At the DFT (PBEsol) level, ZrSiC2 (P3m1, trigonal) (remark: doubtful) shows a harmonic average of the effective mass of holes over crystal directions of 0.355 m_0.
According to AM05, ScSbO4 (I41/a, tetragonal) (remark: doubtful) has a harmonic average of the effective mass of holes over crystal directions of 2.877 m_0.
According to vdW-DF3-opt1, Rb2LaBiTe2S2 (P2/m) has a harmonic average of the effective mass of holes over crystal directions of 0.951 m_0.
At the MGGAC level, HfTi3N4Br4 (Pm, monoclinic) shows a harmonic average of the effective mass of holes over crystal directions of 1.103 m_0.
At the DFT (r2SCAN) level, Mn3Mg2STe4 (R3m, rhombohedral) (remark: not the ground state) shows a harmonic average of the effective mass of holes over crystal directions of 0.365 m_0 and a highest spin moment of any atom of 4.599 μB.
According to DFT (r2SCAN), Mg2SnGeAs4 (I-4, tetragonal) has a harmonic average of the effective mass of holes over crystal directions of 0.207 m_0.
According to DFT-LDA, SrPbHf2O6 (Imm2, orthorhombic) has a harmonic average of the effective mass of holes over crystal directions of 1.661 m_0.
According to DFT (r2SCAN), Cs3TeO4H (P-43m, cubic) has a harmonic average of the effective mass of holes over crystal directions of 0.740 m_0.
According to WC, LiYSe2 (P3m1, trigonal) has a harmonic average of the effective mass of holes over crystal directions of 0.446 m_0.
At the DFT (r2SCAN) level, LiZnSO4F (C2/c, monoclinic) shows a harmonic average of the effective mass of holes over crystal directions of 2.050 m_0.
According to DFT (PBEsol), YWN3 (Pm, monoclinic) has a harmonic average of the effective mass of holes over crystal directions of 0.372 m_0, a shear modulus (VRH average) of 42.61 GPa, an aggregate Young's modulus Y (VRH) of 116.0 GPa, a Poisson's ratio ν_H in the Hill approximation of 0.361 and a v_L (polycrystal) of 5.292 km/s.
At the MGGAC level, LaLuSi2O7 (C2, monoclinic) (remark: doubtful) shows a harmonic average of the effective mass of holes over crystal directions of 2.013 m_0.
At the vdW-DF-cx level, InAlSe3 (C2/m, monoclinic) (remark: doubtful) shows a harmonic average of the effective mass of holes over crystal directions of 0.986 m_0.
According to HISS, MgGeAs2 (Pna21) has a harmonic average of the effective mass of holes over crystal directions of 0.273 m_0.
According to DFT-LDA, CsPdO6I (P312) (remark: doubtful) has a harmonic average of the effective mass of holes over crystal directions of 5.474 m_0.
At the DFT (r2SCAN) level, Na2ScCl5 (P4/mmm, tetragonal) (remark: doubtful) shows a harmonic average of the effective mass of holes over crystal directions of 1.425 m_0.